Simulation summary

GeSe, sheet by PBE -> E_vac − E_CBM 3.3 eV
hexagonal BP (P63/mmc), two-dimensional crystal, 2L by MS2 -> E_vac − E_CBM 4.6 eV
orthorhombic GeZrO4 (Cmmm), (010) slab, 10.0-Å-thick slab by PBEsol -> E_vac − E_CBM 6.3 eV
rutile-type SiO2, (001) slab, 4.0-Å-thick slab by r2SCAN -> E_vac − E_CBM 4.4 eV [experimental value: SiO2 (amorphous): electron affinity = 0.9 eV (298 K)]
tetragonal Cd5Se4Te (I-4m2), (100) slab, 4.5-Å-thick slab by revPBE -> E_vac − E_CBM 3.6 eV
rhombohedral In2TeSe (R3m), two-dimensional crystal, 1L by HSE06@PBE (remark: doubtful) -> E_vac − E_CBM 3.9 eV
HfSnS3Se (Cm), sheet, 1 layer by PBE (remark: doubtful) -> E_vac − E_CBM 6.4 eV
GaS, Se incorporated on the S sublattice (Se_{S}) in a sheet, site fraction 1/18 by PBE -> E_vac − E_CBM 3.4 eV
Mg3ZnO4 (R-3m), (11-20) surface, 6.0 Å film by r2SCAN+D4 -> E_vac − E_CBM 3.1 eV
BiSbS3, two-dimensional crystal by PBE+D3(BJ) -> E_vac − E_CBM 5.2 eV
rhombohedral GeBi2Te4 (R-3m), two-dimensional crystal, 2L by HSE06 -> E_vac − E_CBM 4.1 eV
zinc-blende HgSe (F-43m), (110) slab, 8.7-Å-thick slab by r2SCAN -> E_vac − E_CBM 4.7 eV